HSEsol run on CaHgI2 (space group No. 166), (11-20) slab, slab thickness = 11.0 Å finished: electron affinity = 2.22 eV
DFT-PBEsol run on NpPd2Si2 (space group No. 139), (100) slab, slab thickness = 4.0 Å (remark: not the ground state) finished: specific surface energy = 1.75 J/m²
DFT-PBEsol run on ZrNbRu2 (space group No. 225), neutral Zr-site vacancy (V_Zr), 32-site supercell, all Δμ = 0 relative to the elemental phases finished: defect formation energy = 2.12 eV
PET-OMat-S (machine-learned potential) run on CaY2Au3 (space group No. 123) (remark: without LO-TO splitting) finished: highest phonon wavenumber at q = 0 (without LO–TO splitting) = 172 cm^-1